First-principles data

Within ωB97X-D3(BJ), the gas-phase reaction Rh(Me-amd)(CO)2 + HI → RhH(Me-amd)I(CO)2 (Me-amd: N,N'-dimethylacetamidinate) is found to have a Hirshfeld charge on the Rh in the first reactant of 0.22 e, a I-H distance (reacting bond in the second reactant) of 1.61 Å, a I-H Mayer bond order (reacting bond in the second reactant) of 0.99 and a Hirshfeld charge on the I in the second reactant of -0.06 e.
Within ωB97X-D3(BJ), the oxidative addition step Rh(acac)(CO) (g) + PH3 (g) → RhH(acac)(PH2)(CO) (g) (acac: acetylacetonate) is found to have a Hirshfeld charge on the Rh in the first reactant of 0.26 e, a P-H distance (reacting bond in the second reactant) of 1.42 Å, a P-H Mayer bond order (reacting bond in the second reactant) of 0.98 and a Hirshfeld charge on the P in the second reactant of 0.02 e.